DFT results

| compound | space group | case | functional | remark | result |
|---|---|---|---|---|---|
| monoclinic Sn7Ge | Cm, monoclinic | at 6 GPa | DFT-r2SCAN | without LO-TO splitting | ω_max(Γ) 242 cm-1 |
| monoclinic Y2SnTe4 | C2/m, monoclinic | - | DFT-PBEsol | doubtful | mean clamped-ion dielectric constant 13.43; polarization-averaged long-wavelength refractive index 3.664 |
| orthorhombic ZrSi2C3 | Imm2, orthorhombic | - | PBE0-1/3 | - | lowest q = 0 optical phonon frequency ν_opt (minus sign if imaginary) 178.2 cm-1 |
| rhombohedral Co2NiCu3Sn6 | R-3, rhombohedral | - | DFT-PBEsol | - | speed of sound (longitudinal, polycrystalline) 4.559 km/s; vt (polycrystal) 2.386 km/s; θD^el 307.1 K |